Within r²SCAN+rVV10, the reaction HfCp2Cl2 → Hf(C5H5)2Cl* + Cl* (HfCp2Cl2 = dichlorobis(cyclopentadienyl)hafnium) at a full inhibitor layer of (dimethylamino)trimethylsilane (bound by SiMe3(NMe2) → SiC5H14N* + ½ H2; 2.0 per nm²) on bare W(110) surface (1.48 nm² surface unit cell) (remark: its electronic state is in doubt; the inhibitors move aside, over an unknown barrier) is found to have a reacting Hf···Cl separation at the transition state of 3.46 Å and a reacting Cl···W separation at the transition state of 3.83 Å.